r2SCAN gives a C–C defect pair (CS–CS) in 2H-MoS₂ in No. 194 (2H polytype, at the measured lattice, charge -1, D3h symmetry, local vibrational mode: the 5th highest of 5, mostly of atoms other than the defect's C and C, in a phonon gap) a mode KE fraction on one Mo at 2.03 Å from defect C (max. of 3 values) of 0.23, a fraction of the mode's kinetic energy on a Mo atom 2.03 Å from the defect's C atom (2nd largest fraction among 3 such atoms) of 0.23, a 3rd highest kinetic energy distribution (KED) fraction among the 3 molybdenum atoms 2.03 Å from the defect's carbon of 0.22, a proportion of the vibrational mode's kinetic energy carried by one atom of the defect's carbon pair of 0.02 and a mode kinetic energy fraction on the second of the defect's two C atoms of 0.02. r2SCAN+rVV10 predicts that the band of the Si-O stretch of OH bonded to Si (mixed with the motion of the slab's own bonds; bend of OH bonded to Si; the higher in wavenumber of 2 such; one mode per cell) at the reacting site after the step O-H* + O-Si(nPr)Cl2* → (O)2Si(nPr)Cl* + HCl (earlier: Si(nPr)Cl3 binds at O-H and loses Cl as HCl) on amorphous SiO2 with 4.1 OH per nm² (1.5 nm² cell) (remark: one small patch, and a learned potential made the glass; the product may have lower forms) has an average bond length for the stretching mode of 1.600 Å, an axial component of the bond's Cartesian interatomic force constant of 31.3 eV/Å² and a share of the assigned vibration in the band of 55 %. r2SCAN predicts that vacancy-compensated Y-doped Pca2₁ HfO₂, Y on 6.25% of cation sites and vacancies on 1.56% of O sites ((001) film at 0% biaxial strain, one quasi-random Hf30Y2O63 cell, uniform polarization reversal with the polar and spacer layers swapping roles) (remark: not checked against measurements) has an energy of the switched state relative to the initial state, with the dopant sites unchanged of 16.5 meV per formula unit and a P_s = ΔP/2 along the c axis of 47.1 μC cm⁻². RPBE gives Fe at the Σ11 (113)[1-10] symmetric tilt grain boundary of fcc Cu (one solute atom per 0.85 nm²) (remark: only its sign in r2SCAN was checked against measurements) a ΔW_sep per solute atom (Rice-Wang), solute at the most stable site of either fracture surface, negative for embrittlement of -0.09 eV. optB88-vdW//rev-vdW-DF2 gives adsorbed BHOC(CH₃)(CHC(CH₃)(O)) on Ir(100) (remark: the same calculation in rev-vdW-DF2 missed its lab check) a formation energy (gas-phase reference states: BH₃, H₂O, CH₄, H₂) of 1.31 eV. r2SCAN gives a N–Ti defect pair (NO–TiZr) in monoclinic ZrO₂ (charge +3, at a 3-fold site of O, C1 symmetry) an interatomic distance d_N–O from the defect N, averaged over 2 adjacent O atoms of 1.442 Å and a net μ_spin of 0 μ_B. HSE06 gives a Si vacancy with added 2 H near the interface of SiO2 on the polar faces of 4H-SiC (0.7 Å into the 4H-SiC from interface 1, the Si face, (0001), of 4H-SiC against SiO2) (remark: one site in one model; one charge is only metastable; the passivant doesn't stay bonded at the defect; the defect moves or rebonds away from this site; includes a wider rearrangement of the stack; its depth differs with its charge; a broken-symmetry spin state; this method missed its lab check) a +2/0 trap level above the valence band edge of 4H-SiC of -0.45 eV. PBEsol on rescaled r2SCAN geometries gives a free-standing 1.14 nm diameter [110] nanowire of PtAl2 in Fm-3m (25 atoms per repeat, as Al16Pt9, 300 K, current along the wire) (remark: not checked against measurements) a ballistic conductance for a Fermi level shift of -0.2 eV of 7.40 G₀, a ballistic conductance for a Fermi level shift of -0.1 eV of 9.17 G₀, a ballistic conductance for a Fermi level shift of +0.1 eV of 6.11 G₀ and a ballistic conductance for a Fermi level shift of +0.2 eV of 7.16 G₀. r2SCAN predicts that a Ga atom (with a share of the trapped electrons; neighbours O at 1.85, 1.87 and 1.97 Å; nearest metal Ga at 2.42 Å; 1.68 Å from the defect) at an O vacancy holding one H (charge -1; as H on metal; the missing O was bonded to 3 Ga; nearest metals Ga at 1.6 Å, Ga at 1.7 Å, Ga at 2.1 Å, Ga at 3.4 Å and Ga at 3.5 Å) in amorphous In-Ga-Zn oxide (In:Ga:Zn = 1:4:1) (remark: such values missed their lab check; a learned potential made the glass; metals trap two of the electrons, and in HSE06 such forms are almost never as stable as charge +1; the sign means little, as η is near 1) has a ⁷¹Ga C_Q of -21.1 MHz and an electric field gradient asymmetry parameter of 0.90. PBEsol on r2SCAN geometries predicts that Bi on Al's site in CuAl2 in I4/mcm (remark: not checked against measurements) has a defect formation energy of dissolved Bi, chemical potentials fixed by bulk Bi and bulk Al of 1.30 eV. RPBE//r2SCAN+rVV10 gives the reaction O-H* + SiCl4 → O-SiCl3* + HCl (first ligand exchange) on ZnO(0001) (wurtzite, hydroxylated, 5.6 bridging OH per nm²) (1.08 nm² cell) (remark: r2SCAN+rVV10 missed its lab check on barriers; other bonds change too; the polar slab has an unscreened field; the saddle covers only part of the step) an overall activation energy (maximum energy increase from any state to any later state, including desorption) of 0.76 eV. LC-ωPBE-D3(BJ)/SMD//B3LYP-D4 gives Si-Br bond scission by HF in the halogen-etched Si model cluster SiH₂(SiH₃)-Br in water (3 further explicit waters, etchant at 1 mol/L, associative path) (remark: this method missed its lab check; rough, as its top isn't a saddle) an activation free energy at 25 °C (largest rise from the reactants or any earlier minimum) of 31.9 kJ mol⁻¹ and a per-bond log10 TST rate (rate in s⁻¹) for 1 M etchant at T = 25 °C of 7.2. r2SCAN gives Zn interstitial in a-SiOCN with 11% H (charge +2, Fermi level at mid-gap, mean over cells' lowest sites) (remark: not checked against measurements; the glass is a bond-switching model) a formation energy in the Zn-rich limit (bulk Zn reference) of 3.26 eV and an insertion energy relative to an isolated Zn atom of 1.78 eV. HSE06 on r2SCAN geometries gives a Zn atom (bonded to 4 O; 3.67 Å from the defect) at an O vacancy holding one H (charge +1; as H on metal; the missing O was bonded to 1 Ga and 3 Zn; nearest metals Ga at 1.7 Å, Zn at 2.2 Å, Zn at 2.3 Å, Zn at 2.6 Å and Zn at 3.4 Å) in gallium zinc oxide (amorphous, 1 Ga per 2 Zn) (remark: such values missed their lab check; a learned potential made the glass) a zinc-67 quadrupolar coupling C_Q of -11.6 MHz. RPBE//r2SCAN+rVV10 predicts that the ligand transfer F* + B(NMe2)3 → NMe2* + BF(NMe2)2, which hands NMe2 to a top Li atom (originally bonded to 5 F) on LiF surface with (100) orientation (1.18 nm² cell) (remark: r2SCAN+rVV10 missed its lab check on barriers; a lower path may exist; a surface atom is also pulled from its site; the product has a lower form; the saddle may be that of another motion) has an overall energy barrier, desorption included (largest energy rise from any state to any later state) of 3.35 eV. BEEF-vdW on rescaled rev-vdW-DF2 geometries gives near-surface N migration away from the bulk at stepped Rh(211) (1.4 N atoms/nm², from its most stable site up to 2.15 Å deep to that on the surface) (remark: the same calculation in rev-vdW-DF2 missed its lab check) a ZPE-uncorrected overall barrier of 0.21 eV.